| Crystal | Symmetry | Case | Functional | Result |
|---|---|---|---|---|
| Ta2CrMn2Co | C2/m | - | WC | density of electronic states g(E) within roughly 0.4 eV on either side of the Fermi level 1.258 states/eV per atom |
| Ga2Al4N5P | P3m1 | - | LDA | density of electronic states g(E) within roughly 0.4 eV on either side of the Fermi level 0.082 states/eV per atom |
| IrRu | C2/m | - | HSE06 | density of electronic states g(E) within roughly 0.4 eV on either side of the Fermi level 0.729 states/eV per atom; maximum zone-centre phonon frequency ω_max of the modelled cell 233.7 cm^-1; mixing energy relative to Ru and Ir in the P63/mmc structure -87.99 meV/atom |
| Zr3PdPt2Zn3In3 | Imm2 | at 10 GPa | optB88-vdW | density of electronic states g(E) within roughly 0.4 eV on either side of the Fermi level 0.354 states/eV per atom |